Computed values

rhombohedral CaHgO2(01-12) surface [R-3m] by G0W0@r2SCAN, with the vacuum from r2SCAN → G0W0 electron affinity of the most stable surface 2.32 eV, ionisation energy of the most stable surface (G₀W₀) 6.76 eV
cubic samarium stannate (Sm2Sn2O7) [Fd-3m], (110) slab by G0W0@r2SCAN, with the vacuum from r2SCAN (remark: 4f levels left out) → G0W0 electron affinity of the most stable surface 1.99 eV, ionisation energy of the most stable surface (G₀W₀) 7.07 eV
orthorhombic calcium scandium oxide (CaSc2O4) [Pnma], (001) slab by G0W0@r2SCAN, with the vacuum from r2SCAN → G0W0 electron affinity of the most stable surface 1.21 eV, ionisation energy of the most stable surface (G₀W₀) 7.29 eV
monoclinic neodymium(III) arsenate (NdAsO4) [P2_1/c], (011) slab by G0W0@r2SCAN, with the vacuum from r2SCAN (remark: 4f levels left out) → G0W0 electron affinity of the most stable surface 2.08 eV, ionisation energy of the most stable surface (G₀W₀) 9.24 eV
Sc2MoO6 [P321], (10-10) surface by band alignment in G0W0 (on r2SCAN's bands) → G0W0 electron affinity of the most stable surface 5.34 eV
orthorhombic Y2ZrO5(001) surface [Pnma] by G0W0@r2SCAN, with the vacuum from r2SCAN → G0W0 electron affinity of the most stable surface 2.50 eV, ionisation energy of the most stable surface (G₀W₀) 7.71 eV
defect chalcopyrite zinc gallium telluride(102) surface by band alignment in G0W0 (on r2SCAN's bands) → G0W0 electron affinity of the most stable surface 4.14 eV
cubic ordered Mg0.75Zn0.25Te(110) surface [P-43m] by band alignment in G0W0 (on r2SCAN's bands) → G0W0 electron affinity of the most stable surface 3.50 eV